Formula & Case & Method & Remark & Energy change on reactive adsorption of the gas-phase molecule (negative if exothermic) [eV] \\
\hline
WF$_{6}$ on Si-CH$_{3}$-terminated α-cristobalite SiO$_{2}$(101) (4.9 Si-CH$_{3}$ per nm²) & coverage 0.61 per nm², reacted: split into WCH3F5 (with CH3 from the surface, unbound) and F (on Si), 1 W-F bond opened & ωB97M-V//r2SCAN+rVV10 & not checked against measurements; other products may be lower & -0.42 \\
adsorbed CF$_{3}$ on unpassivated Si(100) with a p(2×2) buckled-dimer reconstruction & coverage 0.85 per nm², reacted: split into CF2 (on Si) and F (on Si), 1 C-F bond opened & RPBE-D3//r2SCAN+rVV10 & the same calculation in r2SCAN+rVV10 missed its lab check; other products may be lower & -3.57 \\